Calculated properties

Compound	Space group	Method	Excess enthalpy over a mechanical mixture of C2/m Cs2Tl3I5 and C2/m Cs2Tl3Br5 [meV per atom]
Cs2Tl3I2Br3	C2/m, #12	HSE06	7.835